Calculated properties

Crystal & Symmetry & Theory & Result \\
\hline
Ni2In-type Rb2S & - & r²SCAN+rVV10 & electron mass (in the ab plane) 0.30 m_e; electron mass (along c) 0.33 m_e \\
C10H12ClNO3 & P21 & r²SCAN+rVV10 & electron mass (along b) 3.4 m_e; electron mass (at 8° from the normal to the bc plane) 3.5 m_e; electron mass (at 8° from c) 16 m_e \\
CuSeF6 & P-1 & r²SCAN & electron mass (at 15° from c) 0.96 m_e; electron mass (at 15° from a) 1.1 m_e \\
Ba2OS & R-3m & r²SCAN+rVV10 & electron mass (in the ab plane) 0.47 m_e; electron mass (along c) 0.51 m_e \\
AgBiP2Se6 & R-3 & r²SCAN+rVV10 & electron mass (in the ab plane) 0.26 m_e; electron mass (along c) 1.3 m_e \\
CsRbNaBi & P-3m1 & r²SCAN+rVV10 & electron mass (in the ab plane) 0.12 m_e; electron mass (along c) 0.18 m_e \\
CsRbPbBr4 & I4mm & r²SCAN+rVV10 & electron mass (in the ab plane) 0.23 m_e; electron mass (along c) 6.3 m_e \\
RbLuGeS3 & P21/m & r²SCAN+rVV10 & electron mass (along b) 0.18 m_e; electron mass (at 19° from [10−1]) 5.2 m_e; electron mass (at 4° from [101]) 14 m_e \\